First-principles data

Within r²SCAN, Cu<sub>5</sub>Ag<sub>2</sub> intermetallic [C2/m] is found to have an electronic DOS at the Fermi energy of 0.28 per eV per atom.
CGe<sub>2</sub>La<sub>2</sub>Mo<sub>2</sub> [C2/m] was studied in r²SCAN, where its electronic DOS at the Fermi energy equals 0.28 per eV per atom.
Within r²SCAN, La<sub>2</sub>PdPt<sub>3</sub>As<sub>4</sub> (lanthanum palladium platinum arsenide) [P-4m2] is found to have an electronic DOS at the Fermi energy of 0.26 per eV per atom.
Mo2IrB2 [P4/mbm] was studied in r²SCAN, where its electronic DOS at the Fermi energy equals 0.37 per eV per atom.
HoNi4B [No. 191] was studied in r²SCAN, where its electronic DOS at the Fermi energy equals 0.37 per eV per atom.
Within r2SCAN+rVV10, Sr<sub>2</sub>CaRh intermetallic [Cmcm] is found to have an electronic DOS at the Fermi energy of 0.62 per eV per atom.
V<sub>2</sub>Co<sub>3</sub>Pt intermetallic [Cmmm] was studied in r²SCAN, where its electronic DOS at the Fermi energy equals 0.68 per eV per atom.
Within r2SCAN+rVV10, Nd<sub>3</sub>TiSb<sub>5</sub> (neodymium titanium antimonide) [P6<sub>3</sub>/mcm] is found to have an electronic DOS at the Fermi energy of 0.35 per eV per atom.
Within r²SCAN, LuIrGe [Pnma] is found to have an electronic DOS at the Fermi energy of 0.28 per eV per atom.
Sr<sub>2</sub>CaPd<sub>4</sub>Sb<sub>3</sub> (strontium calcium palladium antimonide) [P-4m2] was studied in r²SCAN, where its electronic DOS at the Fermi energy equals 0.46 per eV per atom.
Within r2SCAN+rVV10, La3MgO [Pmmm] is found to have an electronic DOS at the Fermi energy of 0.88 per eV per atom.
Within r²SCAN, Ti<sub>6</sub>FeGa<sub>2</sub> intermetallic [P-62m] is found to have an electronic DOS at the Fermi energy of 0.96 per eV per atom.
Within r²SCAN, VNiRh<sub>6</sub> intermetallic [I4/mmm] is found to have an electronic DOS at the Fermi energy of 1.11 per eV per atom.
Within r2SCAN+rVV10, Ca<sub>2</sub>Zn<sub>2</sub>Bi<sub>3</sub> intermetallic [C2/m] is found to have an electronic DOS at the Fermi energy of 0.019 per eV per atom.
BaPd<sub>2</sub>Ag<sub>3</sub> intermetallic [P6/mmm] was studied in r²SCAN, where its electronic DOS at the Fermi energy equals 0.28 per eV per atom.
Ca<sub>3</sub>Pt<sub>2</sub>As<sub>4</sub> (calcium platinum arsenide) [C2/m] was studied in r²SCAN, where its electronic DOS at the Fermi energy equals 0.34 per eV per atom.
LaNi<sub>4</sub>Sn<sub>12</sub> intermetallic [Im-3] was studied in r²SCAN, where its electronic DOS at the Fermi energy equals 0.40 per eV per atom.
Within r²SCAN, Hf4Zn3Ga [Pmmm] is found to have an electronic DOS at the Fermi energy of 0.51 per eV per atom.
Sc6Ni7Al16 [Fm-3m] was studied in r²SCAN, where its electronic DOS at the Fermi energy equals 0.54 per eV per atom.
Within r²SCAN, Ca2Pt5Ge3 [Ibam] is found to have an electronic DOS at the Fermi energy of 0.52 per eV per atom.
Within r²SCAN, YPt<sub>3</sub>Sn intermetallic [I4mm] is found to have an electronic DOS at the Fermi energy of 0.47 per eV per atom.
Within r²SCAN, BaCa2Mg9 [R-3m] is found to have an electronic DOS at the Fermi energy of 0.65 per eV per atom.
MgZr<sub>2</sub>In<sub>5</sub> intermetallic [Pbam] was studied in r²SCAN, where its electronic DOS at the Fermi energy equals 0.34 per eV per atom.
Within r²SCAN, Pd8InSb2 [Cm] is found to have an electronic DOS at the Fermi energy of 0.38 per eV per atom.
Hf<sub>2</sub>ZrZn intermetallic [P2/m] was studied in r²SCAN, where its electronic DOS at the Fermi energy equals 0.57 per eV per atom.
Ca<sub>3</sub>Au<sub>4</sub>Ge<sub>4</sub> (calcium gold germanide) [Immm] was studied in r²SCAN, where its electronic DOS at the Fermi energy equals 0.42 per eV per atom.
Within r²SCAN, Sc<sub>2</sub>NiPd intermetallic [P4/mmm] is found to have an electronic DOS at the Fermi energy of 0.63 per eV per atom.
Within r²SCAN, Sr<sub>2</sub>Ag<sub>6</sub>GaAl intermetallic [C2/m] is found to have an electronic DOS at the Fermi energy of 0.31 per eV per atom.
Zr<sub>8</sub>CoNi<sub>2</sub> intermetallic [I4/mmm] was studied in r²SCAN, where its electronic DOS at the Fermi energy equals 0.86 per eV per atom.
MnHf<sub>5</sub>N<sub>6</sub> (manganese hafnium nitride) [C2/m] was studied in r²SCAN, where its electronic DOS at the Fermi energy equals 0.26 per eV per atom.
Mg<sub>6</sub>Ir<sub>3</sub>Zn intermetallic [C2/m] was studied in r²SCAN, where its electronic DOS at the Fermi energy equals 0.43 per eV per atom.
AsTeY<sub>2</sub> [P6<sub>3</sub>/mmc] was studied in r2SCAN+rVV10, where its electronic DOS at the Fermi energy equals 0.44 per eV per atom.